Simulation summary

| Compound | Symmetry | System | Method | Result |
|---|---|---|---|---|
| Ti4SnO10 | P-1 | - | evGW0 from r²SCAN | minimum direct band gap (evGW0) 3.90 eV |
| Mg4ZnO5 | I4/m | (130) surface | r²SCAN+rVV10 | VBM depth below vacuum 4.95 eV |